MACE-MPA-0 (machine-learned potential) gives tetragonal FePt2Ni intermetallic (space group P4/mmm, tetragonal) (ε_biax = +3% in the (110) plane, all other strains zero) an E(ε) − E(0) of 34.41 meV per atom and a ⟨σ∥⟩ (tension positive) of 12.62 GPa.
DFT-PBEsol gives LaLuSi2O7 (space group C2) (remark: doubtful) a direction-averaged hole mass mh (harmonic mean) of 1.951 m_0.
SevenNet-l3i5 (machine-learned potential) gives trigonal gallium aluminum nitride Ga2AlN3 (space group P-3m1, trigonal) (under 3 GPa) (remark: without LO-TO splitting) a maximum zone-center phonon frequency (no LO-TO splitting) of 746 cm⁻¹.
DFT-r2SCAN predicts that trigonal CdPbSSe (space group P3m1, trigonal) has an a-axis length of 4.064 Å, a c-axis lattice parameter of 6.997 Å, a mass per unit volume of 7.145 g/cm³, a mean nearest-neighbour distance of 2.855 Å, a minimum distance from S to its nearest neighbors of 2.751 Å and a d_max from S to its first coordination shell of 3.057 Å.
PET-OMat-S (machine-learned potential) gives tetragonal TiCo2Al2 intermetallic (space group I4/mmm, tetragonal) a K0 of 134 GPa.
rev-vdW-DF2 gives ScBN2 (space group Pmm2) an atomic volume of 10.2 Å³ per atom.
DFT (LDA) predicts that PbSiF6 (space group R-3) (+0.5% biaxial strain in the (10-10) plane) (remark: doubtful) has a direction-averaged hole mass mh (harmonic mean) of 4.953 m_0.
DFT-PBE predicts that orthorhombic titanium ruthenium silicide TiRuSi2 (space group Pmn21, orthorhombic) has an atomic volume of 14.1 Å³ per atom.
DFT (LDA) gives monoclinic Se2Te2TiZr (space group P2/m, monoclinic) ((001) plane strained biaxially by -0.8%) a DOS near EF (about ±0.2 eV) of 0.319 states/eV per atom, an E(ε) − E(0) of 0.893 meV per atom and a ⟨σ∥⟩ (tension positive) of -0.719 GPa.
GFN1-xTB (tight binding) gives rhombohedral AlAs4Ga6P3 (space group R3m, rhombohedral) a lowest ω_opt(Γ) (< 0 if imaginary) of 31.03 cm⁻¹.
MACE-MPA-0 (machine-learned potential) gives cubic Ni2AgSn intermetallic (space group F-43m, cubic) an atomic volume of 15.1 Å³ per atom.
DFT-PBE predicts that SiTi (space group I-4m2) has an atomic volume of 16.0 Å³ per atom.